Computed values

Al₂TiLa₃O₉ [Cmmm], +0.8% (001) biaxial strain / DFT (r2SCAN) / density of states within about 0.4 eV of the Fermi energy 0.192 states/eV per atom / spin polarisation near the Fermi level 65.84 % / maximum local spin moment 0.711 Bohr magnetons / strain-induced change in total energy 1.490 meV per atom / average in-plane stress (tensile positive) 2.668 GPa
Zn₄CdS₅ [R3m], cell parameters taken from CdZn₄Se₅ / DFT (PBEsol) / CBM effective mass 0.13 m0
TaCaO₃ [Pm3̄m] / DFT (PBE) / density of states within about 0.2 eV of the Fermi energy 0.227 states/eV per atom
TiCaO₂S [P4/mmm] / MS2 / reciprocal of the direction-averaged inverse hole effective mass 1.441 m0
SnGeSi₂O₈ [P3], pressurized to 4 GPa / DFT (r2SCAN) / atomic volume 16.6 Å³/atom
Ga₂TeSe [P6̄m2] / PET-OMat-S+D3(BJ) (machine-learned potential) / minimum optical phonon frequency ω_min at the Γ point (imaginary modes negative) 18.75 cm^-1
TiHfPb₂O₆ [Amm2] / PBE0 / computed min. direct gap 4.341 eV
TaSe₂ [R3̄m], cell parameters taken from TaS₂ / vdW-DF2 / minimum optical phonon frequency ω_min at the Γ point (imaginary modes negative) 132.8 cm^-1
AlGaN₂ [Pm], -0.75% (100) biaxial strain / DFT (PBEsol) / atomic volume 8.8 Å³/atom
HfZrO4 [Pmmn], +1.5% biaxial strain in the (001) plane / PBE0@PBE / computed bandgap 6.70 eV
Ge₅SiN₈ [R3̄m], +3% (0001) biaxial strain / HSE06@PBE / computed min. direct gap 2.546 eV
Zn₃Cd₂MgO₆ [Cm], +3% [001] uniaxial strain / DFT (PBEsol) / cell length a 12.21 Å / unit-cell edge length b 3.309 Å / lattice parameter c 8.224 Å / mass density 5.635 g cm⁻³ / mean nearest-neighbour (NN) spacing 2.009 Å / shortest Cd–X distance (X in the first shell) 2.163 Å
Ca₃PSb [Pmm2], -2.25% (010) biaxial strain / DFT (PBE) / strain-induced change in total energy 5.852 meV per atom / average in-plane stress (tensile positive) -1.175 GPa
NbTaP₂ [P6̄m2] / DFT (r2SCAN) / density of states within about 0.2 eV of the Fermi energy 0.161 states/eV per atom / average vF 3.707 10⁵ m/s
1T-HfSe₂ [P3̄m1], [112̄0], [0001] shear strain component = +0.75% / r²SCAN+rVV10 / minimum optical phonon frequency ω_min at the Γ point (imaginary modes negative) 105.3 cm^-1
SnSSe [Cm], -1.2% biaxial strain in the (100) plane / PET-OMAD-S+D3(BJ) (machine-learned potential) / strain-induced change in total energy 1.687 meV per atom / average in-plane stress (tensile positive) -1.044 GPa
Zr₂HfSiO₈ [Pmm2] / DFT (PBE) / computed bandgap 1.63 eV
GaAl₃Sb₄ [P4̄3m], +1% (001) biaxial strain / mBJ / computed min. direct gap 1.199 eV
In₃Ni [Immm] / DFT (PBE) / density of states within about 0.2 eV of the Fermi energy 0.442 states/eV per atom / average vF 8.686 10⁵ m/s
Ni₂CdBr₆, ultrathin sheet, uniaxially strained in-plane by +2%, normal to a shortest lattice vector / DFT (PBEsol) / electron affinity 5.22 eV
VTi₂PbO₇ [P2₁/m] / PBE+U / maximum local spin moment 1.050 Bohr magnetons
WNbS₂Te₂ [P3m1], uniaxial ε_[11̄00] = +2.4%, ε⊥ = 0 / PBE+D3(BJ) / mean nearest-neighbour (NN) spacing 2.546 Å / shortest W–X distance (X in the first shell) 2.442 Å / maximum first-shell bond length around tungsten 2.741 Å
HfSi4C5 [P3m1], on the lattice of GeSi4C5 / PBE0 / computed min. direct gap 2.357 eV
In₃Sc₂YN₆ [P3m1], +2% (0001) biaxial strain / PET-MAD-S 1.6 (machine-learned potential) / atomic volume 12.8 Å³/atom
GaSc₂Y₃N₆ [P3m1] / DFT (PBE) / heat of formation -1.44 eV/atom
AlB₃N₄ [Pmm2], pressurized to 1.5 GPa / GW (G₀W₀@PBE) / computed min. direct gap 4.230 eV
GaBNAs [P3m1] / DFT-LDA / density of states within about 0.2 eV of the Fermi energy 0.215 states/eV per atom
AlRuY₂O₆ [Fm3̄m] / LAK / density of states within about 0.2 eV of the Fermi energy 0.274 states/eV per atom / spin polarisation near the Fermi level -99.51 % / maximum local spin moment 0.767 Bohr magnetons
Zn₄SeTe₃ [Pm] / DFT (PBEsol) / minimum optical phonon frequency ω_min at the Γ point (imaginary modes negative) 40.65 cm^-1
Ta₂HfC₂Si [P3m1] / DFT (PBE) / density of states within about 0.2 eV of the Fermi energy 0.411 states/eV per atom
PbCsBr₂I [P4/mmm], -0.8% [110] uniaxial strain / DFT (PBEsol) (remark: without LO-TO splitting) / highest-frequency Γ mode without LO–TO splitting 91 cm^-1
ZnTe [F4̄3m], -3% [110] uniaxial strain / MACE-MPA-0 (machine-learned potential) / strain-induced change in total energy 4.960 meV per atom / uniaxial normal stress (compression negative) -1.783 GPa